Simulation summary

Compound	Case	Theory	Remark	Mean CN_eff(La)	avg. bond length (La) [Å]	Average q_Bader(La) [e]	⟨N_cat⟩ of F	avg. bond length (F) [Å]	Average q_Bader(F) [e]
isolated TiO₂(101) slab of 6 cation layers cleaved from bulk anatase (I41/amd)	2 × 1 lateral supercell, no passivation, La_Ti ×1 and F_O ×1 per 39 Å² cell, dopants in the second cation plane	r²SCAN+rVV10	not checked against measurements	5.8	2.308	2.22	2	2.200	-0.79